Computed values

Formula & Case & Method & Remark & Result \\
\hline
the reaction Ru(chd)(CO)3* → Ru(chd)(CO)2* + CO* on Ru(0001) precovered with 3.8 CO per nm² & 1.59 nm² cell, chd: 1,3-cyclohexadiene & optB88-vdW//rev-vdW-DF2 & the same calculation in rev-vdW-DF2 missed its lab check on clean surfaces' barriers & activation barrier relative to the adsorbed reactant 0.08 eV; TS energy vs. gas-phase reactant -3.46 eV; ΔEa,app (covered − clean), with gas-phase reference states -0.12 eV \\
otherwise adsorbate-free GaSb(110) surface & reaction CH3* → CH2* + H* (decomposition of an adsorbed fragment; the group's H moves to a surface Ga atom that is two bonds from its site, and its C atom bonds to a surface Sb atom that is bonded to its site) at two bonded surface atoms (Ga-CH3 and Sb-H), 1.58 nm² surface cell & rev-vdW-DF2//r²SCAN+rVV10 & r2SCAN+rVV10 missed its lab check on barriers; a structure isn't fully relaxed & barrier height 3.01 eV; reverse barrier 1.74 eV \\